{"compound": "Zr5Mn3", "space_group": "P4/mmm, tetragonal", "method": "SCAN+rVV10", "volume per atom [Å³ per atom]": 18}
{"compound": "CdCl3", "space_group": "C2, monoclinic", "method": "DFT-r2SCAN", "remark": "doubtful: it relaxed to a cell whose proportions differ from the given one's by over 8%", "volume per atom [Å³ per atom]": 29}